When the reaction CH3CCHC(CH3)O* → CH3CCHCCH3* + O* on Al/Ni-terminated NiAl(110) is calculated with harmonic transition-state theory on RPBE//rev-vdW-DF2, the log10 of the forward rate constant in s⁻¹ (200 °C) is 9.1, the log10 of the forward rate constant in s⁻¹ (300 °C) is 9.9, the log10 of the forward rate constant in s⁻¹ (400 °C) is 10.4 and the log10 of the backward rate constant in s⁻¹ (300 °C, per site at unit coverages) is 6.5.
When CH3NCH2* → CH3NCH* + H* on the Mo/Si-terminated (110) surface of tetragonal MoSi2 is calculated with harmonic transition-state theory on r2SCAN+rVV10//rev-vdW-DF2 (remark: the same calculation in rev-vdW-DF2 missed its lab check on barriers), the log10 of the forward rate constant in s⁻¹ (200 °C) is 7.3, the log10 of the forward rate constant in s⁻¹ (300 °C) is 8.4, the log10 of the forward rate constant in s⁻¹ (400 °C) is 9.2, the log10 of the backward rate constant in s⁻¹ (300 °C, per site at unit coverages) is 6.9 and the log10 of the reaction probability per collision from the gas (300 °C) is 0.0.
We ran harmonic transition-state theory on r2SCAN+rVV10//rev-vdW-DF2 on RuH2(a) → RuH(a) + H(a) on the Ru(0001) facet (remark: the same calculation in rev-vdW-DF2 missed its lab check on barriers) and found that its log10 of the forward rate constant in s⁻¹ (200 °C) is 11.9, its log10 of the forward rate constant in s⁻¹ (300 °C) is 12.1, its log10 of the forward rate constant in s⁻¹ (400 °C) is 12.2 and its log10 of the backward rate constant in s⁻¹ (300 °C, per site at unit coverages) is 11.1.
We ran harmonic transition-state theory on r2SCAN+rVV10//rev-vdW-DF2 on N(CH3)2 transfer from adsorbed Al(N(CH3)2)3 to the Al/Ir-terminated IrAl(110) surface to leave adsorbed Al(N(CH3)2)2 (remark: the same calculation in rev-vdW-DF2 missed its lab check on barriers) and found that its log10 of the forward rate constant in s⁻¹ (200 °C) is 5.7, its log10 of the forward rate constant in s⁻¹ (300 °C) is 6.9, its log10 of the forward rate constant in s⁻¹ (400 °C) is 7.6, its log10 of the backward rate constant in s⁻¹ (300 °C, per site at unit coverages) is 5.3 and its log10 of the reaction probability per collision from the gas (300 °C) is 0.0.
We ran harmonic transition-state theory on rev-vdW-DF2 on the reaction CCHCHCCCHO* + O* → CCHCHCCCO* + OH* on the Mo(111) surface (remark: this method missed its lab check on barriers) and found that its log10 of the forward rate constant in s⁻¹ (200 °C, per site at unit coverages) is 0.3, its log10 of the forward rate constant in s⁻¹ (300 °C, per site at unit coverages) is 2.6, its log10 of the forward rate constant in s⁻¹ (400 °C, per site at unit coverages) is 4.2 and its log10 of the backward rate constant in s⁻¹ (300 °C, per site at unit coverages) is 5.0.
We ran harmonic transition-state theory on RPBE//rev-vdW-DF2 on dissociation of surface-bound cyclo[C(CH2CH3)(SiCl3)CHCHCHCH] into cyclo[C(CH2CH3)(SiCl2)CHCHCHCH]* and Cl* on NiSi2(111) terminated by Si (remark: the reactant is unbound in this method, so this means little) and found that its log10 of the forward rate constant in s⁻¹ (200 °C) is -1.3, its log10 of the forward rate constant in s⁻¹ (300 °C) is 1.3 and its log10 of the forward rate constant in s⁻¹ (400 °C) is 3.1.
We ran harmonic transition-state theory on r2SCAN+rVV10//rev-vdW-DF2 on the elementary step AlH(CH3)2Cl* + CoCl* → Al(CH3)2Cl* + CoHCl* on Al/Co-terminated CoAl(110) (remark: the same calculation in rev-vdW-DF2 missed its lab check on barriers; the energy of spin polarization is rev-vdW-DF2's; the program warned about an electronic state; may be too high, as its change with spin is borrowed; the path may rise further; only an estimate, as no saddle converged; the slab's lower magnetic state isn't used) and found that its log10 of the forward rate constant in s⁻¹ (200 °C, per site at unit coverages) is 4.5, its log10 of the forward rate constant in s⁻¹ (300 °C, per site at unit coverages) is 5.7, its log10 of the forward rate constant in s⁻¹ (400 °C, per site at unit coverages) is 6.5 and its log10 of the backward rate constant in s⁻¹ (300 °C, per site at unit coverages) is 6.4.
We ran harmonic transition-state theory on rev-vdW-DF2 on loss of one F atom from adsorbed CH3F to the surface, forming CH3* and F*, on Al-terminated Al3Ti(110) (remark: this method missed its lab check on barriers) and found that its log10 of the forward rate constant in s⁻¹ (200 °C) is 7.9, its log10 of the forward rate constant in s⁻¹ (300 °C) is 8.8, its log10 of the forward rate constant in s⁻¹ (400 °C) is 9.4, its log10 of the backward rate constant in s⁻¹ (300 °C, per site at unit coverages) is -7.7 and its log10 of the reaction probability per collision from the gas (300 °C) is -3.8.
When Rh(CH2CHCH2)(CO)* → Rh(CH2CHCH2)* + CO* on Al/Rh-terminated RhAl(110) is calculated with harmonic transition-state theory on optB88-vdW//rev-vdW-DF2 (remark: the same calculation in rev-vdW-DF2 missed its lab check on barriers), the log10 of the forward rate constant in s⁻¹ (200 °C) is 4.8, the log10 of the forward rate constant in s⁻¹ (300 °C) is 6.2, the log10 of the forward rate constant in s⁻¹ (400 °C) is 7.1 and the log10 of the backward rate constant in s⁻¹ (300 °C, per site at unit coverages) is 8.8.
We ran harmonic transition-state theory on optB88-vdW//rev-vdW-DF2 on CH2C(O)O(a) → CHC(O)O(a) + H(a) on the Rh(211) facet (remark: the same calculation in rev-vdW-DF2 missed its lab check on barriers) and found that its log10 of the forward rate constant in s⁻¹ (200 °C) is 5.3, its log10 of the forward rate constant in s⁻¹ (300 °C) is 6.7, its log10 of the forward rate constant in s⁻¹ (400 °C) is 7.7 and its log10 of the backward rate constant in s⁻¹ (300 °C, per site at unit coverages) is 6.8.
We ran harmonic transition-state theory on rev-vdW-DF2 on the RuAl(100) surface reaction AlH2(N(CH3)3) → AlH2 + N(CH3)3 (Al termination, all species adsorbed) (remark: this method missed its lab check on barriers; the barrier may be too low, as DFT didn't follow the whole path) and found that its log10 of the forward rate constant in s⁻¹ (200 °C) is 5.9, its log10 of the forward rate constant in s⁻¹ (300 °C) is 7.2, its log10 of the forward rate constant in s⁻¹ (400 °C) is 8.1 and its log10 of the backward rate constant in s⁻¹ (300 °C, per site at unit coverages) is 5.1.
We ran harmonic transition-state theory on optB88-vdW//rev-vdW-DF2 on CH3O(a) → CH3(a) + O(a) on the Cu(111) facet (remark: the same calculation in rev-vdW-DF2 missed its lab check on barriers) and found that its log10 of the forward rate constant in s⁻¹ (200 °C) is -5.4, its log10 of the forward rate constant in s⁻¹ (300 °C) is -2.2, its log10 of the forward rate constant in s⁻¹ (400 °C) is 0.1 and its log10 of the backward rate constant in s⁻¹ (300 °C, per site at unit coverages) is 3.0.